DFT-PBEsol run on Au4NI (100) surface (I-4m2), 14.4 Å film finished: surface energy per unit area = 0.61 J/m²
PET-OMat-S (machine-learned potential) run on beta-Sn3N4 (0001) surface, 5.2 Å film finished: surface energy per unit area = 1.54 J/m²
DFT-PBE run on zirconium lead silicide (Zr2PbSi) (Pmn21), (100) face, 4.0 Å film finished: surface energy per unit area = 1.16 J/m²
revPBE run on rock-salt ZrN (001) surface (Fm-3m), 6.9 Å film (remark: doubtful: it includes the strain energy of another functional's geometry) finished: surface energy per unit area = 1.17 J/m²
EAM (force field) run on hexagonal close-packed Zr (0001) surface, 5.2 Å film finished: surface energy per unit area = 1.52 J/m² [observed: Zr (α (hcp), P63/mmc): mean surface energy = 1.9 J/m²]
DFT-PBEsol run on magnesium zinc oxide (Mg5Zn2O7) (C2/m), (001) face, 13.2 Å film finished: surface energy per unit area = 1.48 J/m²
PET-OMat-S (machine-learned potential) run on B2 YCu (110) surface, 12.1 Å film finished: surface energy per unit area = 0.91 J/m²
DFT (LDA) run on AlBNAs (11-20) surface (R3m), 8.1 Å film (remark: doubtful: it includes the strain energy of another functional's geometry) finished: surface energy per unit area = 1.45 J/m²
LAK run on AlN (F-43m), (110) surface, 9.3 Å film (remark: doubtful: it includes the strain energy of another functional's geometry) finished: surface energy per unit area = 2.48 J/m²
DFT-PBE run on NiCuAl2 intermetallic (P4/mmm), (110) face, 8.2 Å film (remark: doubtful: it includes the strain energy of another functional's geometry) finished: surface energy per unit area = 1.26 J/m²
DFT-PBEsol run on Ti2RuCu intermetallic (P4/mmm), (110) face, 4.3 Å film finished: surface energy per unit area = 2.09 J/m²
DFT (r2SCAN) run on AuCu intermetallic (P-6m2), (11-20) face, 7.1 Å film finished: surface energy per unit area = 1.15 J/m²
PET-OMat-S (machine-learned potential) run on FePt2Ni intermetallic (P4/mmm), (110) face, 7.7 Å film finished: surface energy per unit area = 2.12 J/m²
DFT-PBE run on B2 IrAl (110) surface, 4.2 Å film (remark: doubtful: it includes the strain energy of another functional's geometry) finished: surface energy per unit area = 2.12 J/m²
DFT (LDA) run on Ga2PAs (11-20) surface (R3m), 5.8 Å film finished: surface energy per unit area = 0.92 J/m²
rVV10 run on rock-salt LaTe (Fm-3m), (110) surface, 9.0 Å film (remark: doubtful: it includes the strain energy of another functional's geometry) finished: surface energy per unit area = 0.89 J/m²
PET-OMAD-S (machine-learned potential) run on zinc-blende HfC (110) surface (F-43m), 7.1 Å film finished: surface energy per unit area = 2.00 J/m² [observed: HfC (phase not stated): mean surface energy = 2.13 J/m² (1723 K, multiphase equilibrium)]
DFT-PBEsol run on hafnium oxide (HfO2) (P42/nmc), (100) face, 7.1 Å film finished: surface energy per unit area = 1.18 J/m²
DFT-PBEsol run on rock-salt TiC (Fm-3m), (110) surface, 12.3 Å film (remark: doubtful: it includes the strain energy of another functional's geometry) finished: surface energy per unit area = 3.94 J/m² [observed: TiC (Fm-3m): mean surface energy = 1.19 J/m² (polycrystal)]
DFT-PBEsol run on tantalum niobium nitride (TaNbN2) (P-6m2), (11-20) face, 5.9 Å film finished: surface energy per unit area = 2.87 J/m²
SevenNet-l3i5 (machine-learned potential) run on zirconium carbide (Zr3C2) (R-3c), (0001) face, 10.7 Å film finished: surface energy per unit area = 0.73 J/m²
PET-OMAD-S (machine-learned potential) run on C49 TiSi2 (Cmcm), (001) surface, 3.6 Å film finished: surface energy per unit area = 1.88 J/m²
DFT-PBE run on NbAs2 (C2/m), (100) surface, 8.1 Å film (remark: doubtful: it includes the strain energy of another functional's geometry) finished: surface energy per unit area = 1.38 J/m²
DFT-PBE run on potassium thallium iodide (KTlI2) (P4/mmm), (110) face, 12.2 Å film finished: surface energy per unit area = 0.10 J/m²
BKS (force field) run on moganite (SiO2), (001) face, 3.4 Å film (remark: doubtful) finished: surface energy per unit area = 1.89 J/m² [observed: SiO2 (amorphous): mean surface energy = 0.26 J/m² (siloxane (Si-O-Si) surface)]
MACE-MPA-0 (machine-learned potential) run on Ga2AlNP2 (11-20) surface (P3m1), 5.5 Å film finished: surface energy per unit area = 0.65 J/m²
DFT-PBEsol run on hcp Tc (10-10) surface (P63/mmc), 4.7 Å film finished: surface energy per unit area = 2.93 J/m²
MACE-MPA-0 (machine-learned potential) run on HfMoCN (11-20) surface (P3m1), 9.0 Å film finished: surface energy per unit area = 2.06 J/m²
DFT-PBE run on Hf2Ag intermetallic (I4/mmm), (100) face, 6.4 Å film finished: surface energy per unit area = 1.79 J/m²
DFT-PBEsol run on platinum palladium silicide (PtPdSi) (P-62m), (10-10) face, 22.2 Å film finished: surface energy per unit area = 1.85 J/m²
DFT (LDA) run on Al2CO (11-20) surface (P-6m2), 8.6 Å film finished: surface energy per unit area = 1.46 J/m²
PET-OMAD-S (machine-learned potential) run on rutile-type WO2 (100) surface, 12.5 Å film finished: surface energy per unit area = 1.66 J/m²